Simulation summary

| formula | system | method | remark | result |
|---|---|---|---|---|
| non-crystalline Ga-Zn oxide of metal composition Ga:Zn = 1:1 | Ga atom (bonded to 4 O at 1.83 to 1.92 Å) (the higher in coupling of 2 such), defect-free, melt-quenched sample 5 | r²SCAN with semicore states | such values missed their lab check; a learned potential made the glass | quadrupole interaction constant C_Q of the ⁷¹Ga nucleus 25.7 MHz |
| non-crystalline Ga-Zn oxide of metal composition Ga:Zn = 2:1 | Ga atom (bonded to 4 O; 3.82 Å from the defect) at an O vacancy (charge +2; the missing O was bonded to 2 Ga and 1 Zn; nearest metals Zn at 2.2 Å, Ga at 2.7 Å, Ga at 3.3 Å, Ga at 3.5 Å and Zn at 3.5 Å) | HSE06 on r²SCAN geometries | such values missed their lab check; a learned potential made the glass | quadrupole interaction constant C_Q of the ⁷¹Ga nucleus -11.2 MHz |
| amorphous InGaZnO_x (In/Ga/Zn molar ratio 1/2/1) | Ga atom (bonded to 4 O; 3.82 Å from the defect) at interstitial H (charge -1; as a hydroxyl; nearest metals In at 2.7 Å, In at 2.9 Å, Ga at 3.1 Å, Ga at 3.2 Å and In at 3.2 Å) | DFT-r2SCAN | such values missed their lab check; a learned potential made the glass; metals trap two of the electrons, and in HSE06 such forms are almost never as stable as charge +1; includes a lasting rearrangement of the glass | quadrupole interaction constant C_Q of the ⁷¹Ga nucleus 18.1 MHz; quadrupole asymmetry parameter η 0.73 |
| amorphous In-Ga-Zn oxide (In:Ga:Zn = 3:2:1) | Ga atom (with a share of the trapped electrons; neighbours O at 1.88, 1.91 and 1.94 Å; nearest metal Ga at 2.38 Å; 1.73 Å from the defect) at an O vacancy holding one H (charge -1; as H on metal; the missing O was bonded to 2 In and 2 Ga; nearest metals Ga at 1.6 Å, Ga at 1.7 Å, In at 2.5 Å, In at 2.9 Å and In at 3.5 Å) | DFT-r2SCAN | such values missed their lab check; a learned potential made the glass; metals trap two of the electrons, and in HSE06 such forms are almost never as stable as charge +1; includes a lasting rearrangement of the glass; the sign means little, as η is near 1 | quadrupole interaction constant C_Q of the ⁷¹Ga nucleus 23.3 MHz; quadrupole asymmetry parameter η 0.96 |
| non-crystalline Ga-Zn oxide of metal composition Ga:Zn = 5:1 | Ga atom (bonded to 5 O; 3.91 Å from the defect) at interstitial H (charge -1; as a hydroxyl; nearest metals Ga at 2.5 Å, Ga at 2.5 Å, Ga at 2.5 Å, Zn at 2.6 Å and Ga at 3.2 Å) | DFT-r2SCAN | such values missed their lab check; a learned potential made the glass; metals trap two of the electrons | quadrupole interaction constant C_Q of the ⁷¹Ga nucleus -6.8 MHz; quadrupole asymmetry parameter η 0.83 |
| amorphous InGaZnO_x (In/Ga/Zn molar ratio 1/3/6) | Ga atom (bonded to 4 O at 1.77 to 1.89 Å), defect-free, melt-quenched sample 6 | r²SCAN with semicore states | such values missed their lab check; a learned potential made the glass | quadrupole interaction constant C_Q of the ⁷¹Ga nucleus -21.2 MHz |
| amorphous In-Ga oxide (In:Ga = 1:5) | Ga atom (bonded to 5 O; 3.78 Å from the defect) at an O vacancy holding two H (charge +2; as one H on metal and a hydroxyl; the missing O was bonded to 3 Ga; nearest metals Ga at 1.9 Å, Ga at 1.9 Å, Ga at 3.1 Å, Ga at 3.8 Å and Ga at 3.9 Å) | HSE06 on r²SCAN geometries | such values missed their lab check; a learned potential made the glass | quadrupole interaction constant C_Q of the ⁷¹Ga nucleus 11.1 MHz |
| amorphous In-Ga-Zn oxide (In:Ga:Zn = 2:3:1) | Ga atom (bonded to 5 O; 2.83 Å from the defect) at interstitial H (charge +1; as a hydroxyl; nearest metals Ga at 2.4 Å, In at 2.5 Å, Ga at 2.5 Å, Ga at 2.8 Å and Ga at 3.0 Å) | DFT-r2SCAN | such values missed their lab check; a learned potential made the glass; includes a lasting rearrangement of the glass | quadrupole interaction constant C_Q of the ⁷¹Ga nucleus -6.7 MHz; quadrupole asymmetry parameter η 0.41 |
| amorphous Ga2O3 | Ga atom (bonded to 5 O; 3.07 Å from the defect) at interstitial H (charge +1; as a hydroxyl; nearest metals Ga at 2.5 Å, Ga at 2.5 Å, Ga at 2.7 Å, Ga at 2.9 Å and Ga at 3.1 Å) | HSE06 on r²SCAN geometries | such values missed their lab check; a learned potential made the glass | quadrupole interaction constant C_Q of the ⁷¹Ga nucleus 21.4 MHz |
| amorphous InGaZnO4 | Ga atom (bonded to 4 O; 3.77 Å from the defect) at an O vacancy (charge +2; the missing O was bonded to 1 In, 1 Ga and 2 Zn; nearest metals Zn at 1.9 Å, Ga at 2.0 Å, Zn at 2.4 Å, In at 2.5 Å and Ga at 3.2 Å) | DFT-r2SCAN | such values missed their lab check; a learned potential made the glass | quadrupole interaction constant C_Q of the ⁷¹Ga nucleus -11.3 MHz; quadrupole asymmetry parameter η 0.35 |
| amorphous InGaZnO_x (In/Ga/Zn molar ratio 1/4/1) | Ga atom (bonded to 4 O at 1.82 to 1.97 Å), defect-free, melt-quenched sample 6 | LAK on r²SCAN geometries | such values missed their lab check; a learned potential made the glass | quadrupole interaction constant C_Q of the ⁷¹Ga nucleus 25.3 MHz |
| non-crystalline In-Ga oxide of metal composition In:Ga = 2:1 | Ga atom (bonded to 5 O; 3.74 Å from the defect) at an O vacancy (charge 0; the missing O was bonded to 2 In and 2 Ga; nearest metals In at 1.8 Å, Ga at 1.8 Å, In at 2.1 Å, Ga at 2.3 Å and Ga at 3.7 Å) | HSE06 on r²SCAN geometries | such values missed their lab check; a learned potential made the glass | quadrupole interaction constant C_Q of the ⁷¹Ga nucleus 16.1 MHz |
| non-crystalline Ga-Zn oxide of metal composition Ga:Zn = 1:2 | Ga atom (bonded to 4 O; 2.46 Å from the defect) at interstitial H (charge +1; as a hydroxyl; nearest metals Zn at 2.2 Å, Ga at 2.5 Å, Zn at 2.5 Å, Zn at 2.9 Å and Ga at 3.0 Å) | HSE06 on r²SCAN geometries | such values missed their lab check; a learned potential made the glass; the sign means little, as η is near 1 | quadrupole interaction constant C_Q of the ⁷¹Ga nucleus -15.8 MHz |
| amorphous InGaZnO_x (In/Ga/Zn molar ratio 5/1/6) | Ga atom (bonded to 5 O; to 4 O without the defect; 3.27 Å from the defect) at an O vacancy (charge +2; the missing O was bonded to 4 Zn; nearest metals Zn at 2.0 Å, Zn at 2.1 Å, Zn at 2.1 Å, Zn at 2.3 Å and Ga at 3.3 Å) | DFT-r2SCAN | such values missed their lab check; a learned potential made the glass | quadrupole interaction constant C_Q of the ⁷¹Ga nucleus -15.6 MHz; quadrupole asymmetry parameter η 0.56 |
| amorphous InGaZnO_x (In/Ga/Zn molar ratio 2/1/2) | Ga atom (bonded to 4 O; 3.54 Å from the defect) at an O vacancy (charge +2; the missing O was bonded to 2 In and 1 Zn; nearest metals In at 2.2 Å, In at 2.3 Å, Zn at 2.5 Å, Zn at 2.9 Å and Ga at 3.5 Å) | DFT-r2SCAN | such values missed their lab check; a learned potential made the glass | quadrupole interaction constant C_Q of the ⁷¹Ga nucleus 24.2 MHz; quadrupole asymmetry parameter η 0.47 |
| amorphous InGaZnO_x (In/Ga/Zn molar ratio 1/3/2) | Ga atom (bonded to 4 O; 3.42 Å from the defect) at an O vacancy holding two H (charge +2; as one H on metal and a hydroxyl; the missing O was bonded to 2 Ga and 2 Zn; nearest metals Zn at 1.5 Å, Ga at 1.9 Å, Zn at 2.2 Å, Ga at 2.3 Å and Ga at 3.3 Å) | DFT-r2SCAN | such values missed their lab check; a learned potential made the glass | quadrupole interaction constant C_Q of the ⁷¹Ga nucleus 14.4 MHz; quadrupole asymmetry parameter η 0.25 |